{"compound": "fluorinated m-HfO2(001) with 7.6 bridging F/nm²", "system": "surface Hf atom (bonded to 4 O and 2 F, and to O of the adsorbate; 0.9 Å below the adsorbate-free surface's top heavy atom) beside intact adsorbed MoO2Cl2, coverage 0.95 × 10¹⁴ cm⁻²", "method": "r²SCAN on r²SCAN+rVV10 geometries", "remark": "one of several forms of this termination; the surface is metastable, as it has a lower form; partly dissociated, with a bond stretched by over 18%", "initial-state Bader charge of Hf (no core hole) [e]": 2.68, "final-state Bader charge of Hf, including the core-hole charge [e]": 2.86}